First-principles data

NaO (010) (space group Immm), 14.5 Å film
functional: PBEsol
E_vac − E_VBM: 3.72 eV

La6IrTe2 (space group P31m), Se substituting for Te, 1 in 6
functional: r2SCAN
substitution energy E_sub: -0.33 eV

TiCo2Al2 (space group I4/mmm), Pb-on-Al substitution, 1 in 10
functional: AM05
DOS near EF (about ±0.4 eV): 0.955 states/eV per atom
spin polarisation in the vicinity of the Fermi level: -30.46 %
total magnetic moment per cell: 13.25 μ_B
maximum site-projected spin moment: 1.333 μ_B

ScCoCuSn (space group F-43m), neutral Cu vacancy, 32-atom cell
functional: HSE06
remark: doubtful: the cells may differ in a second way, such as a distortion that only some of them made, so their differences needn't come from the stated change
DOS near EF (about ±0.4 eV): 0.276 states/eV per atom

Pd2Zn3 (space group R-3m), Ga-on-Zn substitution (next to 6 Pd and 8 Zn), 1 in 21
functional: MS1
DOS near EF (about ±0.4 eV): 0.213 states/eV per atom

ordered Hg0.5Zn0.5Te (space group P1), neutral Hg vacancy (site 2 of 3), 24-atom cell, from the pure elements
functional: PBEsol+D3(BJ)
remark: doubtful: it includes the strain energy of another functional's geometry
ΔEf: 1.86 eV

Ti2Ru3RhAl2 (space group Pmm2), neutral Rh vacancy, 32-atom cell
functional: HSE06
DOS near EF (about ±0.4 eV): 0.239 states/eV per atom

Ti10TaNbSb4 (space group I-42m)
functional: r2SCAN-L
remark: doubtful: it includes the strain energy of another functional's geometry
E_form: -0.34 eV atom⁻¹

TiCoGe2 (space group P4/nmm), (100) surface, 9.2 Å film
functional: r2SCAN
γ_surf: 1.82 J/m^2

ScZrSi (space group P4/nmm)
functional: HSE06
DOS near EF (about ±0.4 eV): 0.505 states/eV per atom

CoSb2F12 (space group P-1), ultrathin sheet, 1 layer
functional: r2SCAN+rVV10
E_form: -2.43 eV atom⁻¹

Sr2O5I (100) (space group C2), 13.6 Å film
functional: PBEsol
DOS near EF (about ±0.2 eV): 0.463 states/eV per atom